Calculated properties

triclinic TlLu₇Ge₄O₂₀ in P1̄ by DFT (r2SCAN) → volume 13.8 Å³/atom
rhombohedral Sr₃Ag₅ in R3̄m by r2SCAN+rVV10 → formation energy -0.22 eV/atom
cubic MgAuIn in F4̄3m by DFT-PBEsol → shear modulus 22 GPa, Young's modulus 60 GPa
rutile MgF₂ by TDDFT on the F centre (PBE0, in an embedded cluster) → mean energy of the F centre's absorption band by TDDFT 5.09 eV, photon energy of the lowest part of the F centre's band by TDDFT 4.96 eV, splitting of the F centre's band by TDDFT 0.27 eV
cubic Cu₄In₄PTe₇(111) in F4̄3m by DFT (r2SCAN) → adsorption energy of whole H2O in r2SCAN -0.18 eV
triclinic (NH₄)₂Cd(NH₃)₂(C₂O₄)Cl₂ in P1̄ by r2SCAN+rVV10 → magnetic moment 0.00 μB/atom
2H-SiC in P63mc by r2SCAN, averaged at 300 K, over all directions → mean hole mass 1.20 mₑ [experimental value: SiC (6H, P63mc): hole mass 1 m_e]
K3Au in Cmce by r2SCAN+rVV10 → volume 47.4 Å³/atom
triclinic Rb₂MgZn₂Si₂H₁₀ in P1̄ by DD-RSH-CAM with spin-orbit coupling → calculated excess of the least direct gap over the band gap by DD-RSH-CAM 0.12 eV
Y2Se3 in Ia-3 by DFT (r2SCAN) → formation energy -2.18 eV/atom
cubic Ti₃Ni₁₂Sb in Im3̄m, carbon interstitial (Cᵢ) by DFT (r2SCAN) → binding energy of one added C atom -1.26 eV, volume that one added C atom takes up 8.5 Å³, change of the cell's net moment with one C atom added 0.00 μB
tetragonal Mg₃Co₄ZnGe₃Sb in P4/nmm by DFT (r2SCAN) → volume 15.7 Å³/atom
trigonal Lu₃C in P3̄m1 by r2SCAN+D4 → shear modulus 38 GPa, Young's modulus 96 GPa
orthorhombic NiBe₃(100) in Pmma by DFT (r2SCAN) → adsorption energy of whole H2S in r2SCAN -0.45 eV
KYS2 in R-3m by r2SCAN+rVV10 → hole mass in the lightest direction 0.64 mₑ, hole mass in the heaviest direction 3.73 mₑ, distance from the holes' edge to the other spin's 0.00 eV, holes' distance to the next band at their edge 0.00 eV
triclinic Tl₂WO₄ in P1̄ by DFT (r2SCAN) → volume 18.3 Å³/atom
Nb3O7 in P21/m by r2SCAN+rVV10 → shear modulus 45 GPa, Young's modulus 113 GPa
hexagonal Ga₃Si₆N₁₁ in P6̄2m by DFT (r2SCAN) → bulk modulus 141 GPa
monoclinic Cs₂PbW₂MoO₁₂ in C2 by DFT (r2SCAN) → density 6.45 g/cm³, energy above competing phases 16 meV/atom, cohesive energy 5.43 eV/atom
Sb2Se3 in P-3c1 by r2SCAN+D4 → density 5.61 g/cm³, energy above competing phases 29 meV/atom [experimental value: Sb2Se3 (orthorhombic, Pnma): density 5.81 g/cm³]
monoclinic LiMgNiZn₃(001) in C2 by RPBE → adsorption energy of H by RPBE -0.14 eV
palmierite-type Ba₃(PO₄)₂ by DFT (r2SCAN) → hole self-trapping energy 0.87 eV, depth of the self-trapped hole's level 2.22 eV, depth of the level of a hole self-trapped on O 2.22 eV
rhombohedral Li₇AgCo₈C₃₂O₃₂(112̄0) in R3m, NSP calculation by DFT (r2SCAN) → surface energy 0.16 J/m2
trigonal CoNiSn₃ in P3m1 by DFT (r2SCAN) → volume 18.0 Å³/atom